First-principles data

PET-OMAD-S+D3(BJ) (machine-learned potential) gives In2SeS [P3m1] (at 6 GPa) (remark: without LO-TO splitting) a maximum zone-center phonon frequency (no LO-TO splitting) of 321 cm-1.

r2SCAN+D3(BJ) gives WHfSe₂Te₂ [P-6m2] (+1% axial strain in the [11-20] direction) a volume of 25 Å³ per atom.

GGA-PBEsol gives Cs₂Pt₃S₂Se₂ [Fmm2] a directionally averaged hole effective mass (harmonic mean) of 1.011 m_0.

PET-MAD-S 1.6 (machine-learned potential) predicts that HgAl₂CSi [P3m1] (pressurized to 3 GPa) has a volume of 17 Å³ per atom.